{"compound": "reaction Zn(hfac)* → Zn* + hfac* on Rh(111)", "system": "hfac: hexafluoroacetylacetonate", "method": "rev-vdW-DF2", "Zn–O distance in the transition state, breaking bond [Å]": 2.72, "magnitude of the TS imaginary frequency with the slab atoms held fixed [1/cm]": 40, "total net Bader charge of the adsorbed species in the TS geometry [e]": -0.72, "zero-point energy correction to the forward activation energy [eV]": -0.02}